Simulation summary

IrSn [P3̄m1], erbium at the iridium position, substituted fraction x = 1/18; DFT-PBEsol; cell length a: 3.984 Å; c: 5.680 Å; mean dopant–neighbour distance over the 8 closest atoms: 2.932 Å; change in average atomic volume: 1.674 %
alpha-V2O5; DFT-r2SCAN; cell length a: 3.550 Å; unit-cell parameter b: 11.59 Å; vs experiment: a = 11.52 Å (oP14, on the paper's own axes)
Al1 Ba2 O6 W1 [Fm-3m], substitutional gallium on the aluminum site (Ga(Al)), 1 in 4; DFT-r2SCAN; cell length a: 7.951 Å; mean dopant–neighbour distance over the 6 closest atoms: 2.010 Å; change in average atomic volume: 0.892 %
Ba3Ru4Ga4 [I-42m]; DFT-r2SCAN; cell length a: 7.918 Å; c: 7.918 Å